Computed values

| Compound | Case | Method | Remark | Result |
|---|---|---|---|---|
| (111)-oriented bixbyite In2O3 with a bare surface | O atom (in ClMoO2; bonded to Mo, and to In of the surface; one of 2 alike) of the adsorbed product of the step MoO2Cl2 → MoO2Cl* + Cl*, adsorbed at an areal density of 0.56/nm² | PBEsol ΔSCF on r²SCAN+rVV10 geometries | not checked against measurements; the product may have lower forms | O 1s core-level shift with respect to Mo-bound O in gaseous MoO2Cl2 -1.94 eV |
| amorphous Ga2O3 | O atom (neighbours Ga at 1.87 Å (which has 5 O), Ga at 1.88 Å (4 O), Ga at 1.94 Å (5 O); 2.79 Å from the defect) at an O vacancy holding one H (charge +1; as H on metal; the missing O was bonded to 3 Ga; nearest metals Ga at 1.8 Å, Ga at 2.0 Å, Ga at 2.3 Å, Ga at 3.1 Å and Ga at 3.2 Å) | r²SCAN ΔSCF | not checked against measurements; a learned potential made the glass; without the cell's charged background, about 0.2 eV higher per unit of positive charge | O 1s core-level shift (CLS) from the mean O binding energy in the pristine film 0.50 eV |